A (100)-oriented surface of orthorhombic IrNiSi2 (iridium nickel silicide) (Pmn2_1) (12.2 Å thick layer) was studied in PBE, where its vacuum work function equals 4.8 eV.
A (100)-oriented surface of tetragonal Hf3Ge2 (hafnium germanide) (P4/mbm) (3.5 Å thick layer) was studied in PBEsol, where its vacuum work function equals 4.0 eV.
A (11-20)-oriented surface of hexagonal Y2Sc2Si3 (yttrium scandium silicide) (P-6m2) (7.1 Å thick layer) was studied in PBE, where its vacuum work function equals 3.4 eV.
A (11-20)-oriented surface of merenskyite (PdTe2) (8.1 Å thick layer) was studied in PBEsol, where its vacuum work function equals 4.7 eV.
Within revPBE, MnP-type NiSi(100) surface (10.4 Å thick layer) is found to have a vacuum work function of 4.6 eV. Experiment gives NiSi (Pnma) a work function of 4.82 eV.
The (100) surface of Ag2SnTe3 (Imm2) (6.8 Å film) was studied in LDA, where its vacuum work function equals 5.2 eV.
Within r²SCAN+SOC, the (010) surface of ZrPtGe2 (Pmn21) (6.2 Å film) is found to have a vacuum work function of 3.9 eV.
Within r2SCAN, a (010)-oriented surface of orthorhombic ZrTiSi4 (zirconium titanium silicide) (Pmmn) (5.4 Å thick layer) is found to have a vacuum work function of 4.4 eV.